| Compound | Space group | Theory | Energy separation between the two highest valence bands [eV] |
|---|---|---|---|
| trigonal AcMgO$_{6}$Re | P312, #149 | r2SCAN meta-GGA | 0.12 |
| rhombohedral CsS$_{2}$Tm | R$\bar{3}$m, #166 | r2SCAN+rVV10 | 0.00 |